Calculated properties

Task: estimate the r²SCAN+rVV10 result for a Cl atom (in a molecule with no bond to the surface; bonded to 3 F) of intact adsorbed ClF3 on hydroxyl-covered (0001) face of alpha-Al₂O₃ bearing 15.3 bridged OH groups per square nanometre (adsorbate coverage of 0.73 per nm²).
Answer: d_min(Cl–F) 1.69 Å, largest bonded Cl–F distance 1.81 Å and height relative to the topmost heavy atom of the surface before adsorption 2.2 Å

Q: What does DFT (PBEsol) give for Y,V co-doped antipolar orthorhombic Pbca HfO₂ with 3.12% Y and 3.12% V on the cation sites (cell and ions relaxed to zero stress, single Hf₃₀YVO₆₄ SQS cell) (remark: not checked against measurements)?
A: The smallest pseudocubic lattice constant is 4.989 Å, the middle pseudocubic lattice parameter is 5.048 Å and the long-axis lattice parameter of the pseudocubic cell is 5.216 Å.

Q: What does r²SCAN-D4/SMD//B3LYP-D4 with no outer waters give for the aqueous conversion of [Co(NH2OH)3(H2O)3]²⁺ (octahedral, quartet, ligand bound by 1 O on N and 2 amine N, protonated at O on N ×2 and amine N) to [Co(NH2OH)3(H2O)3]²⁺ (octahedral, doublet, ligand bound by 3 amine N, protonated at O on N ×3) (ligand, in any protonation state: hydroxylamine) (remark: not checked against measurements)?
A: The ΔG⦵ at 25 °C is 18.8 kJ/mol.

Task: estimate the HSE06 hybrid DFT result for Nb on Zn's site in MgZnSe2 (space group P-4m2) (an ordered alloy).
Answer: emission bandwidth at 300 K for electron capture by a center of charge +2 0.36 eV

Q: What does HSE06 hybrid DFT give for a S-on-O substitution paired with interstitial O in quartz (SiO₂) (space group P3₂21, No. 154) (q = +1, S = 1/2, approximately C1 symmetry)?
A: The total oxygen spin population is 0.31 electrons, the total sulfur spin population is 0.68 electrons and the total silicon spin population is 0.01 electrons.

Task: estimate the r²SCAN+rVV10 result for a surface Ga atom (bonded to 3 O, and to O of the adsorbate; 0.1 Å above the adsorbate-free surface's top heavy atom) beside intact adsorbed hexafluoroacetylacetone (enol) on pristine (010) facet of β-phase Ga₂O₃ (adsorbate coverage of 0.73 per nm²) (remark: the surface is metastable, as it has a lower form; at best metastable, as a reacted form is lower; a bond of the surface opens).
Answer: d_min(Ga–O) 1.81 Å, largest bonded Ga–O distance 1.93 Å and substrate–adsorbate bond distance d(Ga–O) 1.85 Å

Q: What does r²SCAN+rVV10 give for a surface O atom (bonded to 2 H and Hf; donating an H bond to Cl; 0.2 Å above the adsorbate-free surface's top heavy atom) beside reacted HCl (split into Cl (on Hf) and H (on O)) on hydroxylated (1̄11) surface of monoclinic HfO₂ (2.3 terminal OH/nm², 2.3 bridging OH/nm², 2.3 H₂O/nm²) (adsorbate coverage of 0.76 per nm²) (remark: other products may be lower)?
A: The d_min(O–H) is 0.97 Å, the largest bonded O–H distance is 0.98 Å, the bond length d(O-Hf) is 2.28 Å and the r(H···Cl) as hydrogen-bond donor is 2.15 Å.

Task: estimate the r2SCAN meta-GGA result for Fe on Ge's site in rutile GeO2 (space group P42/mnm) (net spin 4 μB at charge 0 and 5 μB at charge -1, in a metastable form at charge 0) (remark: a lower electronic state was found; such values missed their lab check).
Answer: Franck–Condon relaxation energy in charge state 0 after a vertical transition from charge state -1 0.87 eV, S (q = 0, from the q = -1 geometry) 13, effective phonon energy ħΩ in charge state 0, along the 0/-1 configuration coordinate 60 meV, Franck–Condon relaxation energy in charge state -1 after a vertical transition from charge state 0 1.02 eV, S (q = -1, from the q = 0 geometry) 15 and effective phonon energy ħΩ in charge state -1, along the 0/-1 configuration coordinate 64 meV

Task: estimate the r²SCAN+rVV10 result for the ligand transfer F* + AlCl(CH3)2 → CH3* + AlFCl(CH3), which hands CH3 to a top In atom (originally bonded to 3 O and 3 F; already with 2 CH3 in place of as many F; already 2.7 Å from its original site) on fluorinated (111)-oriented slab of bixbyite In₂O₃ with 3.4 × 10¹⁴ fluorine atoms per cm² (surface unit cell of 1.78 nm²).
Answer: carbon-indium distance in the transition-state geometry, for the bond that forms 2.24 Å, aluminum-fluorine distance in the transition-state geometry, for the bond that forms 2.03 Å, aluminum-carbon distance in the transition-state geometry, for the bond that breaks 2.48 Å, F–In separation at the saddle point (shortest of 3 bonds broken in the reaction) 2.24 Å, F–In separation at the saddle point (longest of 3 bonds broken in the reaction) 3.12 Å and lower bound on ν‡, the imaginary frequency at the saddle point 122 cm^-1

Task: estimate the r²SCAN+rVV10 result for an Al atom (in AlCl2; bonded to 2 Cl, and to 3 O of the surface) of the adsorbed product of the step O-H* + AlCl3 → O-AlCl2* + HCl on a-Ta₂O₅ with OH coverage of 4.7 nm⁻² (adsorbate coverage of 0.79 per nm²) (remark: one small patch, and a learned potential made the glass; the surface is metastable, as it has a lower form; the product may have lower forms).
Answer: d_min(Al–Cl) 2.16 Å, largest bonded Al–Cl distance 2.18 Å, minimum adsorbate–substrate bond length d(Al–O) 1.87 Å, d_max(Al–O_surf) 1.90 Å and height relative to the topmost heavy atom of the surface before adsorption -0.1 Å

Q: What does PBEsol on r²SCAN geometries give for dissolved Re in RuSi (space group Pm-3m) (rich limits set by the pure elements or spontaneous vacancies, ignoring other compounds) (remark: not checked against measurements)?
A: The activation energy for interstitial diffusion at equilibrium under Ru-rich conditions, referenced to the most stable site is 8.92 eV and the activation energy for interstitial diffusion at equilibrium under Si-rich conditions, referenced to the most stable site is 9.84 eV.

Task: estimate the PBE0-D3(BJ)/SMD//B3LYP-D4 result for aqueous Al-N scission with the HF/H₃O⁺ pair as the etchant (Al(NH₂)₂(NH₃)-NHAl(NH₂)₂(NH₃) cluster for AlN) (extra explicit H2O: 3, etchant: 1 mol/L, preassociated, pathway: metal binds incoming ligand first) (remark: this method missed its lab check; the change with temperature is unreliable; the metal has fewer neighbors than in many solids, so may react far more easily than its film; the metal may hold too few waters; ωB97M-V's barriers on metals are below measured ones; forms with a further bridge, which can be much lower, were left out).
Answer: log10 of the per-bond transition state theory rate in s⁻¹ at 80 °C with 1 M preformed etchant complex 2.4

Q: What does HSE06 hybrid DFT give for a Sc-on-Si substitution paired with a F interstitial in 4H-SiC (4H polytype, charge -1, spin 1/2, on the quasi-cubic site of Si, about C1 symmetry, nucleus: F with 3 Si at 1.88 to 2.14 Å and 1 Sc at 2.11 Å, part of the defect, 2.21 Å from the atom with the most spin) (remark: this charge is never the stable one; in a test radical the isotropic part was over 25% off the all-electron value)?
A: The principal fluorine-19 hyperfine coupling closest to zero is 4.55 MHz, the middle-magnitude ¹⁹F HFC tensor principal component is 7.31 MHz, the principal value of A(¹⁹F) with the largest magnitude is 123 MHz and the core-electron contribution A1c to the ¹⁹F Fermi contact term is -23.8 MHz.

Q: What does binary-encounter-Bethe (BEB) theory on Hartree-Fock orbitals with an ωB97M-V threshold give for gaseous HfH(iPr)3 (name: hydridotriisopropylhafnium) (remark: not checked against measurements)?
A: The total electron ionization cross section at 10 eV is 0.976 Å² and the total electron ionization cross section at 12 eV is 2.30 Å².

Task: estimate the rev-vdW-DF2 result for NO adlayer on Al-terminated Ni₂Al₃(101̄1) (1.21 nm² surface supercell) (remark: at best metastable in rev-vdW-DF2; lies above a mixture of thinner and denser layers in rev-vdW-DF2).
Answer: eΦ at an adsorbate coverage of 8.3 per nm² 5.45 eV and Bader net charge per adsorbed species (mean) at 8.3/nm² -2.46 e

Q: What does harmonic transition-state theory on optB88-vdW//rev-vdW-DF2 give for the reaction AlH2(acac)* → AlH2* + acac* on Co(0001) (acac: acetylacetonate) (remark: the same calculation in rev-vdW-DF2 missed its lab check on barriers; the path may rise further; only an estimate, as no saddle converged; a reactant or product has no intact minimum)?
A: The log10 of the rate constant of the forward reaction in s⁻¹ at 200 °C is 4.4, the log10 of the rate constant of the forward reaction in s⁻¹ at 300 °C is 5.7, the log10 of the rate constant of the forward reaction in s⁻¹ at 400 °C is 6.6 and the log10 of the reactive sticking coefficient at 300 °C is 0.0.